Calculations on a neutral B interstitial in TaNbCN (space group #160) (periodic cell with 28 atoms) with DFT (LDA) yield a density of states within about 0.4 eV of the Fermi energy of 0.312 states/eV per atom. In experiments on Ti (P63/mmc), the mean surface energy is 1.7 J/m². With DFT (LDA), we obtain for the hcp Ti (0001) surface (6.8 Å thin film) an E_surf of 2.26 J/m^2. With DFT-PBEsol, we obtain for Al₆SbAs₅ (space group #157) a me* of 0.14 m_e. With DFT-r2SCAN, we obtain for the (100) surface of LaRhGe3 (space group I4mm) (4.4 Å film) an E_surf of 1.07 J/m^2.